Simulation summary

Crystal  Case  Method  Remark  Result
bare Cu(111) surface  SiH3(NSi2H6) adsorbed on a full inhibitor layer of aniline (bound by aniline → C6H6N* + ½ H2; 5.4 per nm²), lateral cell area: 1.48 nm²  rev-vdW-DF2//r2SCAN+rVV10  not checked against measurements  molecular adsorption energy, E(surface + molecule) − E(surface) − E(molecule) -0.34 eV
bare Mo(110) surface  reaction MoCl5 → MoCl4* + Cl* at a full inhibitor layer of octylphosphonic acid (bound by OctPO3H2 → PC8H18O3* + ½ H2; 5.9 per nm²), less one molecule per cell,, lateral cell area: 1.54 nm²  optB88-vdW//r2SCAN+rVV10  not checked against measurements; a product has no bond to the surface, and might desorb; the reference layer relaxed to a lower form  ΔE, separated reactants → adsorbed products -1.58 eV